Simulation summary

formula; system; functional; remark; result
In-Ga-O in the amorphous phase (In:Ga at. ratio 1:2); "O atom (bonded to 1 In and 2 Ga; 3.05 Å from the defect) at an O vacancy (charge 0; the missing O was bonded to 3 Ga; nearest metals Ga at 1.6 Å, Ga at 2.0 Å, Ga at 2.1 Å, In at 3.3 Å and Ga at 3.4 Å)"; r2SCAN; "not checked against measurements; a learned potential made the glass; includes a lasting rearrangement of the glass; with the core hole its sign may differ"; "initial-state O 1s core-level binding energy shift relative to the O average in the defect-free film -0.27 eV; initial-state contribution to the O 1s binding energy shift, referenced to the same atom with no defect present -0.04 eV"
Ga-Zn-O in the amorphous phase (Ga:Zn at. ratio 1:5); "O atom (bonded to 4 Zn; 3.44 Å from the defect) at interstitial H (charge -1; as H on metal; nearest metals Zn at 1.6 Å, Zn at 1.7 Å, Ga at 3.3 Å, Zn at 3.4 Å and Zn at 3.5 Å)"; r2SCAN; "not checked against measurements; a learned potential made the glass; usually not the lowest form at this charge; includes a lasting rearrangement of the glass; without the cell's charged background, about 0.2 eV higher per unit of positive charge; with the core hole its sign may differ"; "initial-state O 1s core-level binding energy shift relative to the O average in the defect-free film 0.10 eV; initial-state contribution to the O 1s binding energy shift, referenced to the same atom with no defect present 0.11 eV"
In-Ga-O in the amorphous phase (In:Ga at. ratio 1:1); "O atom (bonded to 2 In and 1 Ga; 3.28 Å from the defect) at an O vacancy holding one H (charge +1; as H on metal; the missing O was bonded to 1 In and 2 Ga; nearest metals Ga at 1.9 Å, In at 2.2 Å, Ga at 2.4 Å, Ga at 2.9 Å and Ga at 3.5 Å)"; r2SCAN; "not checked against measurements; a learned potential made the glass; without the cell's charged background, about 0.2 eV higher per unit of positive charge; with the core hole its sign may differ"; "initial-state O 1s core-level binding energy shift relative to the O average in the defect-free film -0.27 eV; initial-state contribution to the O 1s binding energy shift, referenced to the same atom with no defect present 0.14 eV"
amorphous In-Zn oxide (In:Zn = 1:2); "O atom (bonded to 1 In and 3 Zn; 3.57 Å from the defect) at an O vacancy (charge +2; the missing O was bonded to 2 In and 2 Zn; nearest metals Zn at 1.9 Å, In at 1.9 Å, Zn at 2.0 Å, In at 2.5 Å and Zn at 3.0 Å)"; r2SCAN; "not checked against measurements; a learned potential made the glass; without the cell's charged background, about 0.2 eV higher per unit of positive charge; with the core hole its sign may differ"; "initial-state O 1s core-level binding energy shift relative to the O average in the defect-free film 0.45 eV; initial-state contribution to the O 1s binding energy shift, referenced to the same atom with no defect present -0.01 eV"
Ga-Zn-O in the amorphous phase (Ga:Zn at. ratio 1:1); "O atom (bonded to 2 Ga and 1 Zn; 3.09 Å from the defect) at an O vacancy holding one H (charge +1; as H on metal; the missing O was bonded to 1 Ga and 3 Zn; nearest metals Zn at 1.9 Å, Zn at 1.9 Å, Ga at 2.0 Å, Zn at 2.4 Å and Zn at 3.7 Å)"; r2SCAN; "not checked against measurements; a learned potential made the glass; without the cell's charged background, about 0.2 eV higher per unit of positive charge; with the core hole its sign may differ"; "initial-state O 1s core-level binding energy shift relative to the O average in the defect-free film 0.20 eV; initial-state contribution to the O 1s binding energy shift, referenced to the same atom with no defect present 0.23 eV"
amorphous mixed oxide of indium, gallium and zinc in the atomic proportions 5:1:6; "O atom (bonded to 2 In and 2 Zn; 3.11 Å from the defect) at an O vacancy holding one H (charge +1; as H on metal; the missing O was bonded to 1 In and 2 Zn; nearest metals Zn at 1.9 Å, Zn at 2.0 Å, In at 2.3 Å, Zn at 2.8 Å and Zn at 3.1 Å)"; r2SCAN; "not checked against measurements; a learned potential made the glass; includes a lasting rearrangement of the glass; without the cell's charged background, about 0.2 eV higher per unit of positive charge; with the core hole its sign may differ"; "initial-state O 1s core-level binding energy shift relative to the O average in the defect-free film 0.23 eV; initial-state contribution to the O 1s binding energy shift, referenced to the same atom with no defect present -0.10 eV"
non-crystalline In2O3; "O atom (bonded to 4 In; 3.28 Å from the defect) at an O vacancy holding one H (charge +1; as H on metal; the missing O was bonded to 3 In; nearest metals In at 2.1 Å, In at 2.2 Å, In at 2.3 Å, In at 3.1 Å and In at 3.2 Å)"; r2SCAN; "not checked against measurements; a learned potential made the glass; without the cell's charged background, about 0.2 eV higher per unit of positive charge; with the core hole its sign may differ"; "initial-state O 1s core-level binding energy shift relative to the O average in the defect-free film -0.10 eV; initial-state contribution to the O 1s binding energy shift, referenced to the same atom with no defect present 0.14 eV"
amorphous mixed oxide of indium, gallium and zinc in the atomic proportions 2:3:1; "O atom (bonded to 1 In, 1 Ga and 1 Zn; 3.65 Å from the defect) at interstitial H (charge +1; as a hydroxyl; nearest metals Zn at 2.5 Å, In at 2.7 Å, Zn at 2.7 Å, In at 2.8 Å and Ga at 3.1 Å)"; r2SCAN; "not checked against measurements; a learned potential made the glass; includes a lasting rearrangement of the glass; without the cell's charged background, about 0.2 eV higher per unit of positive charge; with the core hole its sign may differ"; "initial-state O 1s core-level binding energy shift relative to the O average in the defect-free film -0.78 eV; initial-state contribution to the O 1s binding energy shift, referenced to the same atom with no defect present 0.01 eV"
amorphous In-Ga oxide (In:Ga = 2:1); O atom (neighbours Ga at 1.85 Å (which has 5 O), Ga at 1.96 Å (5 O), In at 2.08 Å (5 O)), defect-free, quenched sample 5; r2SCAN; "not checked against measurements; a learned potential made the glass"; initial-state O 1s core-level binding energy shift relative to the O average in the defect-free film 0.00 eV
amorphous mixed oxide of indium, gallium and zinc in the atomic proportions 3:1:2; "O atom (bonded to 2 In, 1 Ga and 1 Zn; 2.53 Å from the defect) at an O vacancy holding one H (charge +1; as H on metal; the missing O was bonded to 3 In and 1 Ga; nearest metals Ga at 1.9 Å, In at 2.2 Å, In at 2.3 Å, In at 2.7 Å and Zn at 3.0 Å)"; r2SCAN; "not checked against measurements; a learned potential made the glass; without the cell's charged background, about 0.2 eV higher per unit of positive charge; with the core hole its sign may differ"; "initial-state O 1s core-level binding energy shift relative to the O average in the defect-free film -0.25 eV; initial-state contribution to the O 1s binding energy shift, referenced to the same atom with no defect present 0.20 eV"
amorphous mixed oxide of indium, gallium and zinc in the atomic proportions 5:1:3; "O atom (bonded to 2 In and 1 Ga; 3.40 Å from the defect) at an O vacancy (charge 0; the missing O was bonded to 4 In; nearest metals In at 1.8 Å, In at 1.9 Å, In at 1.9 Å, In at 3.6 Å and In at 3.7 Å)"; r2SCAN; "not checked against measurements; a learned potential made the glass; with the core hole its sign may differ"; "initial-state O 1s core-level binding energy shift relative to the O average in the defect-free film -0.11 eV; initial-state contribution to the O 1s binding energy shift, referenced to the same atom with no defect present -0.22 eV"
amorphous mixed oxide of indium, gallium and zinc in the atomic proportions 4:1:1; "O atom (bonded to 2 In and 1 Ga; 3.01 Å from the defect) at an O vacancy with one H 4.0 Å away (charge -1; as H on metal; the missing O was bonded to 4 In; the metals nearest to the vacant site are In at 1.7 Å, In at 1.9 Å, In at 2.0 Å, Zn at 3.7 Å and Ga at 3.8 Å)"; r2SCAN; "not checked against measurements; a learned potential made the glass; metals trap two of the electrons, and in HSE06 such forms are almost never as stable as charge +1; without the cell's charged background, about 0.2 eV higher per unit of positive charge; with the core hole its sign may differ"; "initial-state O 1s core-level binding energy shift relative to the O average in the defect-free film 0.08 eV; initial-state contribution to the O 1s binding energy shift, referenced to the same atom with no defect present -0.24 eV"
non-crystalline Ga2O3; "O atom (bonded to 3 Ga; 2.86 Å from the defect) at an O vacancy (charge 0; the missing O was bonded to 3 Ga; nearest metals Ga at 1.4 Å, Ga at 1.5 Å, Ga at 2.8 Å, Ga at 3.2 Å and Ga at 3.3 Å)"; r2SCAN; "not checked against measurements; a learned potential made the glass; with the core hole its sign may differ"; "initial-state O 1s core-level binding energy shift relative to the O average in the defect-free film 0.24 eV; initial-state contribution to the O 1s binding energy shift, referenced to the same atom with no defect present 0.07 eV"
amorphous mixed oxide of indium, gallium and zinc in the atomic proportions 1:2:1; "O atom (bonded to 3 Ga; 3.31 Å from the defect) at an O vacancy with one H 2.3 Å away (charge -1; as H on metal; the missing O was bonded to 1 In, 2 Ga and 1 Zn; the metals nearest to the vacant site are Ga at 1.6 Å, In at 1.7 Å, Ga at 2.5 Å, Zn at 2.6 Å and In at 3.7 Å)"; r2SCAN; "not checked against measurements; a learned potential made the glass; metals trap two of the electrons, and in HSE06 such forms are almost never as stable as charge +1; without the cell's charged background, about 0.2 eV higher per unit of positive charge; with the core hole its sign may differ"; "initial-state O 1s core-level binding energy shift relative to the O average in the defect-free film -0.28 eV; initial-state contribution to the O 1s binding energy shift, referenced to the same atom with no defect present -0.29 eV"
amorphous mixed oxide of indium, gallium and zinc in the atomic proportions 2:1:1; "O atom (bonded to 2 In and 1 Zn; 3.08 Å from the defect) at an O vacancy (charge +2; the missing O was bonded to 2 Ga and 1 Zn; nearest metals Ga at 1.8 Å, Zn at 1.9 Å, Ga at 2.7 Å, Ga at 2.7 Å and Ga at 3.4 Å)"; r2SCAN; "not checked against measurements; a learned potential made the glass; without the cell's charged background, about 0.2 eV higher per unit of positive charge; with the core hole its sign may differ"; "initial-state O 1s core-level binding energy shift relative to the O average in the defect-free film -0.18 eV; initial-state contribution to the O 1s binding energy shift, referenced to the same atom with no defect present 0.26 eV"
amorphous In-Ga-Zn oxide (In:Ga:Zn = 2:1:3); "O atom (bonded to 1 In, 1 Ga and 1 Zn; 3.30 Å from the defect) at interstitial H (charge +1; as a hydroxyl; nearest metals In at 2.7 Å, In at 2.8 Å, Zn at 2.8 Å, Zn at 2.8 Å and Ga at 3.1 Å)"; r2SCAN; "not checked against measurements; a learned potential made the glass; includes a lasting rearrangement of the glass; without the cell's charged background, about 0.2 eV higher per unit of positive charge; with the core hole its sign may differ"; "initial-state O 1s core-level binding energy shift relative to the O average in the defect-free film 0.13 eV; initial-state contribution to the O 1s binding energy shift, referenced to the same atom with no defect present 0.06 eV"
amorphous In-Ga oxide (In:Ga = 1:5); "O atom (bonded to 1 In and 2 Ga; 2.89 Å from the defect) at an O vacancy holding one H (charge -1; as H on metal; the missing O was bonded to 3 Ga; nearest metals Ga at 1.6 Å, Ga at 1.8 Å, Ga at 2.5 Å, Ga at 3.4 Å and Ga at 3.6 Å)"; r2SCAN; "not checked against measurements; a learned potential made the glass; metals trap two of the electrons, and in HSE06 such forms are almost never as stable as charge +1; without the cell's charged background, about 0.2 eV higher per unit of positive charge; with the core hole its sign may differ"; "initial-state O 1s core-level binding energy shift relative to the O average in the defect-free film 0.46 eV; initial-state contribution to the O 1s binding energy shift, referenced to the same atom with no defect present 0.01 eV"
amorphous mixed oxide of indium, gallium and zinc in the atomic proportions 2:1:2; "O atom (bonded to 1 In, 1 Ga and 2 Zn; 2.49 Å from the defect) at an O vacancy (charge 0; the missing O was bonded to 2 In and 2 Ga; nearest metals In at 1.9 Å, Ga at 2.1 Å, Ga at 2.2 Å, In at 2.4 Å and Zn at 2.9 Å)"; r2SCAN; "not checked against measurements; a learned potential made the glass; it may ionize in a larger cell; with the core hole its sign may differ"; "initial-state O 1s core-level binding energy shift relative to the O average in the defect-free film 0.70 eV; initial-state contribution to the O 1s binding energy shift, referenced to the same atom with no defect present 0.41 eV"
amorphous mixed oxide of indium, gallium and zinc in the atomic proportions 3:1:1; "O atom (bonded to 1 In, 1 Ga and 1 Zn; 2.97 Å from the defect) at an O vacancy holding one H (charge -1; as H on metal; the missing O was bonded to 4 In; nearest metals In at 2.2 Å, In at 2.3 Å, In at 2.5 Å, In at 2.6 Å and Ga at 3.5 Å)"; r2SCAN; "not checked against measurements; a learned potential made the glass; it may ionize in a larger cell; metals trap two of the electrons, and in HSE06 such forms are almost never as stable as charge +1; without the cell's charged background, about 0.2 eV higher per unit of positive charge; with the core hole its sign may differ"; "initial-state O 1s core-level binding energy shift relative to the O average in the defect-free film 0.07 eV; initial-state contribution to the O 1s binding energy shift, referenced to the same atom with no defect present 0.33 eV"
Ga-Zn-O in the amorphous phase (Ga:Zn at. ratio 1:2); "O atom (bonded to 1 Ga and 2 Zn; 3.18 Å from the defect) at interstitial H (charge +1; as a hydroxyl; nearest metals Zn at 2.3 Å, Zn at 2.5 Å, Ga at 2.6 Å, Zn at 2.8 Å and Zn at 2.9 Å)"; r2SCAN; "not checked against measurements; a learned potential made the glass; without the cell's charged background, about 0.2 eV higher per unit of positive charge; with the core hole its sign may differ"; "initial-state O 1s core-level binding energy shift relative to the O average in the defect-free film 0.02 eV; initial-state contribution to the O 1s binding energy shift, referenced to the same atom with no defect present 0.10 eV"
In-Zn-O in the amorphous phase (In:Zn at. ratio 1:5); "O atom (bonded to 1 In and 2 Zn; to 1 In and 3 Zn without the defect; 2.85 Å from the defect) at an O vacancy holding one H (charge -1; as H on metal; the missing O was bonded to 1 In and 3 Zn; nearest metals Zn at 1.6 Å, Zn at 1.9 Å, In at 2.1 Å, Zn at 2.5 Å and Zn at 3.1 Å)"; r2SCAN; "not checked against measurements; a learned potential made the glass; it may ionize in a larger cell; metals trap two of the electrons, and in HSE06 such forms are almost never as stable as charge +1; without the cell's charged background, about 0.2 eV higher per unit of positive charge; with the core hole its sign may differ"; "initial-state O 1s core-level binding energy shift relative to the O average in the defect-free film -0.17 eV; initial-state contribution to the O 1s binding energy shift, referenced to the same atom with no defect present -0.07 eV"
In-Zn-O in the amorphous phase (In:Zn at. ratio 2:1); "O atom (bonded to 3 In; 3.84 Å from the defect) at interstitial H (charge -1; as a hydroxyl; nearest metals Zn at 2.4 Å, Zn at 2.5 Å, Zn at 2.5 Å, Zn at 2.6 Å and In at 3.0 Å)"; r2SCAN; "not checked against measurements; a learned potential made the glass; it may ionize in a larger cell; metals trap two of the electrons, and in HSE06 such forms are almost never as stable as charge +1; without the cell's charged background, about 0.2 eV higher per unit of positive charge; with the core hole its sign may differ"; "initial-state O 1s core-level binding energy shift relative to the O average in the defect-free film -0.18 eV; initial-state contribution to the O 1s binding energy shift, referenced to the same atom with no defect present 0.05 eV"
a-InGaZnO4 (low density, 5.24 g/cc); "O atom (bonded to 1 In and 2 Ga; 2.92 Å from the defect) at an O vacancy with one H 2.1 Å away (charge -1; as H on metal; the missing O was bonded to 2 Ga and 1 Zn; the metals nearest to the vacant site are Ga at 1.4 Å, Ga at 1.4 Å, Zn at 1.9 Å, Ga at 3.8 Å and In at 3.8 Å)"; r2SCAN; "not checked against measurements; a learned potential made the glass; metals trap two of the electrons, and in HSE06 such forms are almost never as stable as charge +1; without the cell's charged background, about 0.2 eV higher per unit of positive charge; with the core hole its sign may differ"; "initial-state O 1s core-level binding energy shift relative to the O average in the defect-free film 0.22 eV; initial-state contribution to the O 1s binding energy shift, referenced to the same atom with no defect present -0.07 eV"
amorphous mixed oxide of indium, gallium and zinc in the atomic proportions 1:3:6; "O atom (bonded to 2 In and 2 Zn; 2.71 Å from the defect) at interstitial H (charge -1; as H on metal; nearest metals Zn at 1.7 Å, Zn at 1.8 Å, Zn at 1.9 Å, Zn at 2.4 Å and Ga at 3.1 Å)"; r2SCAN; "not checked against measurements; a learned potential made the glass; usually not the lowest form at this charge; includes a lasting rearrangement of the glass; without the cell's charged background, about 0.2 eV higher per unit of positive charge; with the core hole its sign may differ"; "initial-state O 1s core-level binding energy shift relative to the O average in the defect-free film -0.56 eV; initial-state contribution to the O 1s binding energy shift, referenced to the same atom with no defect present -0.22 eV"
amorphous mixed oxide of indium, gallium and zinc in the atomic proportions 3:2:1; "O atom (bonded to 3 In and 1 Ga; 2.74 Å from the defect) at an O vacancy (charge 0; the missing O was bonded to 2 In and 1 Ga; nearest metals In at 1.7 Å, In at 1.9 Å, Ga at 2.6 Å, Ga at 3.1 Å and Ga at 3.4 Å)"; r2SCAN; "not checked against measurements; a learned potential made the glass; with the core hole its sign may differ"; "initial-state O 1s core-level binding energy shift relative to the O average in the defect-free film 0.23 eV; initial-state contribution to the O 1s binding energy shift, referenced to the same atom with no defect present 0.09 eV"
amorphous mixed oxide of indium, gallium and zinc in the atomic proportions 1:1:4; "O atom (bonded to 2 In and 2 Zn; 3.77 Å from the defect) at an O vacancy (charge +2; the missing O was bonded to 1 In and 3 Zn; nearest metals Zn at 1.8 Å, Zn at 2.0 Å, Zn at 2.2 Å, In at 2.4 Å and Ga at 3.5 Å)"; r2SCAN; "not checked against measurements; a learned potential made the glass; without the cell's charged background, about 0.2 eV higher per unit of positive charge; with the core hole its sign may differ"; "initial-state O 1s core-level binding energy shift relative to the O average in the defect-free film 0.51 eV; initial-state contribution to the O 1s binding energy shift, referenced to the same atom with no defect present -0.29 eV"
amorphous mixed oxide of indium, gallium and zinc in the atomic proportions 10:1:1; "O atom (bonded to 4 In; 3.42 Å from the defect) at interstitial H (charge -1; as a hydroxyl; nearest metals In at 2.6 Å, In at 2.6 Å, In at 2.7 Å, In at 2.8 Å and In at 3.1 Å)"; r2SCAN; "not checked against measurements; a learned potential made the glass; it may ionize in a larger cell; metals trap two of the electrons, and in HSE06 such forms are almost never as stable as charge +1; without the cell's charged background, about 0.2 eV higher per unit of positive charge; with the core hole its sign may differ"; "initial-state O 1s core-level binding energy shift relative to the O average in the defect-free film -0.01 eV; initial-state contribution to the O 1s binding energy shift, referenced to the same atom with no defect present 0.33 eV"
In-Ga-O in the amorphous phase (In:Ga at. ratio 3:1); "O atom (bonded to 2 In and 1 Ga; 3.75 Å from the defect) at an O vacancy (charge +2; the missing O was bonded to 3 In and 1 Ga; nearest metals In at 1.9 Å, In at 2.2 Å, Ga at 2.4 Å, In at 2.6 Å and In at 3.3 Å)"; r2SCAN; "not checked against measurements; a learned potential made the glass; without the cell's charged background, about 0.2 eV higher per unit of positive charge; with the core hole its sign may differ"; "initial-state O 1s core-level binding energy shift relative to the O average in the defect-free film 0.18 eV; initial-state contribution to the O 1s binding energy shift, referenced to the same atom with no defect present 0.43 eV"
amorphous mixed oxide of indium, gallium and zinc in the atomic proportions 1:1:2; "O atom (of a hydroxyl; neighbours Zn at 2.04 Å (which has 4 O), Zn at 2.07 Å (4 O), In at 2.36 Å (5 O); H at 0.966 Å; 0.97 Å from the defect) at an O vacancy holding two H (charge +2; as one H on metal and a hydroxyl; the missing O was bonded to 1 In, 1 Ga and 2 Zn; nearest metals Zn at 2.0 Å, Zn at 2.0 Å, In at 2.2 Å, Ga at 2.4 Å and Zn at 3.4 Å)"; r2SCAN; "not checked against measurements; a learned potential made the glass; without the cell's charged background, about 0.2 eV higher per unit of positive charge; with the core hole its sign may differ"; "initial-state O 1s core-level binding energy shift relative to the O average in the defect-free film 1.23 eV; initial-state contribution to the O 1s binding energy shift, referenced to the same atom with no defect present 1.99 eV"
In-Zn-O in the amorphous phase (In:Zn at. ratio 1:3); "O atom (bonded to 1 In and 3 Zn; 2.90 Å from the defect) at an O vacancy with one H 3.4 Å away (charge -1; as H on metal; the missing O was bonded to 4 Zn; the metals nearest to the vacant site are In at 1.8 Å, Zn at 1.9 Å, Zn at 1.9 Å, Zn at 2.7 Å and Zn at 3.1 Å)"; r2SCAN; "not checked against measurements; a learned potential made the glass; it may ionize in a larger cell; metals trap two of the electrons, and in HSE06 such forms are almost never as stable as charge +1; without the cell's charged background, about 0.2 eV higher per unit of positive charge; with the core hole its sign may differ"; "initial-state O 1s core-level binding energy shift relative to the O average in the defect-free film 0.05 eV; initial-state contribution to the O 1s binding energy shift, referenced to the same atom with no defect present 0.10 eV"
amorphous InGaZnO4 with an amorphous Al2O3 overlayer; model's only O atom bonded to three Al and one In in the amorphous Al2O3 in a stack; PBEsol on HSE06 geometries; "atoms' shifts narrowly missed their lab check; one small model of the interface"; O 1s binding energy shift in the initial-state approximation, relative to the average binding energy in the interior of the amorphous Al2O3 -0.06 eV
amorphous Ga-Zn oxide (Ga:Zn = 2:1); "O atom (bonded to 2 Ga and 2 Zn; 3.73 Å from the defect) at an O vacancy holding two H (charge 0; as two H on metals; the missing O was bonded to 2 Ga and 1 Zn; nearest metals Ga at 1.7 Å, Ga at 1.9 Å, Zn at 2.0 Å, Zn at 3.0 Å and Ga at 3.1 Å)"; r2SCAN; "not checked against measurements; a learned potential made the glass; with the core hole its sign may differ"; "initial-state O 1s core-level binding energy shift relative to the O average in the defect-free film -0.40 eV; initial-state contribution to the O 1s binding energy shift, referenced to the same atom with no defect present -0.01 eV"